Q: What does DFT-PBEsol give for Na6PBi (space group P-6m2, No. 187) (+1.5% biaxial strain in the (0001) plane) (remark: without LO-TO splitting)?
A: The top zone-centre optical mode is 216 cm⁻¹.

Task: estimate the DFT-r2SCAN result for IrPt3Si4 (space group Pm, No. 6) (on the lattice of IrNi3Si4).
Answer: calculated band gap 0.0 eV